Computed values

Formula & Symmetry & Case & Method & Result \\
\hline
Mn₂Na₃S₆U & C2/m, no. 12 & - & r2SCAN meta-GGA & mean electron effective mass 8.80 m_e \\
Br₅LiPa & C2/c, no. 15 & - & r2SCAN+rVV10 & net magnetic moment 0.00 μB/atom \\
Cl₃Cu₂ & Cc, no. 9 & - & HSE06 hybrid DFT & calculated band gap 0.47 eV \\
Ca₂CoNiO₆ & I4/m, no. 87 & - & r2SCAN+U & net magnetic moment 0.30 μB/atom \\
SrCa3Rh & Pm-3m & - & r2SCAN meta-GGA & volume 36.0 Å³/atom \\
C10H12Cl2N2 & P21/c & - & r2SCAN+rVV10 & mean electron effective mass 4.30 m_e \\
Al₃CuY₂ & P3m1, no. 156 & - & r2SCAN meta-GGA & width of hyperbolic range 0.00 eV; mean interband ε2 from 800 to 2500 nm 33 \\
NbPtV₂ & P4₂/mmc, no. 131 & - & r2SCAN meta-GGA & calculated band gap 0.00 eV \\
Zn(NH3)2Se4 & P21 & - & r2SCAN+rVV10 & energy above hull 0.0 meV/atom; cohesive energy 3.16 eV/atom; density 3.64 g/cm³ \\
Na₂NpSe₆Y₂ & C2/m, no. 12 & Mössbauer hyperfine parameters of 237Np & r2SCAN+rVV10 & isomer shift against NpAl2 (Np) -1 mm/s \\
C₆H₃FeN₂O₅ & C2/c, no. 15 & - & r2SCAN+rVV10 & electrons per atom (filled shells, N 2p) 3.5; band centre from the valence band top (filled shells, N 2p) -6.20 eV; electrons per atom (filled shells, H 1s) 0.6; band centre from the valence band top (filled shells, H 1s) -6.45 eV \\
CoGe₃ & I4₁/acd, no. 142 & - & r2SCAN meta-GGA & calculated band gap 0.00 eV \\
Li2Ag4InGa & P4/mmm & - & r2SCAN meta-GGA & width of hyperbolic range 0.00 eV; mean interband ε2 from 800 to 2500 nm 19 \\
Mg₃Rh₂Y₂ & C2/m, no. 12 & - & r2SCAN meta-GGA & mean Bader basin volume (Y) 17.2 Å³; mean Bader basin volume (Mg) 11.5 Å³; mean Bader basin volume (Rh) 40.6 Å³ \\
Li₂Mg₈Ni & C2/m, no. 12 & - & r2SCAN meta-GGA & unscreened plasma energy of free electrons 5.75 eV; least unscreened plasma energy over polarisations 5.47 eV; lowest plasmon 11.12 eV; plasmonic quality −ε1/ε2 at 633 nm 0.98; sunlight absorbed by an opaque piece 24 %; daylight through a 10 nm film 18 % \\
AgMo2SbO8 & I-4 & - & r2SCAN meta-GGA & mean electron effective mass 1.60 m_e \\
InSn₃ & I4/mmm, no. 139 & - & r2SCAN meta-GGA & field gradient Vzz (In) -3.40 ×10²¹ V/m²; field gradient's asymmetry (In) 0.00; quadrupole coupling size (In) 63.5 MHz; highest NQR line (In) 10.6 MHz \\
GaHRbSb & P3m1, no. 156 & - & r2SCAN+rVV10 & volume 25.7 Å³/atom \\
CrCuPd₂ & P4/mmm, no. 123 & - & r2SCAN meta-GGA & volume 14.0 Å³/atom \\
MgRhScZn & F-43m, no. 216 & - & r2SCAN meta-GGA & elastic constant (C11) 135 GPa; elastic constant (C12) 87.5 GPa; elastic constant (C44) 54.5 GPa \\
BrH₅Sr₃ & Cmcm, no. 63 & - & r2SCAN shifted to the HSE06 gap & refractive index at long wavelengths 1.91; electronic permittivity 3.65; refractive index at 589 nm 1.97; birefringence at long wavelengths 0.012; birefringence at 589 nm 0.018; Abbe number 20 \\
CaGe₂HfO₇ & C2, no. 5 & - & HSE06 hybrid DFT & calculated band gap 5.89 eV \\
P₆Rh₇Sr₄ & Im-3m, no. 229 & - & r2SCAN meta-GGA & states at the Fermi level 0.26 per eV per atom \\
Bi₂Pd₃S₂ & C2/m, no. 12 & - & r2SCAN meta-GGA & electrons per atom (filled shells, S 3p) 4.5; band centre from the Fermi level (filled shells, S 3p) -3.96 eV \\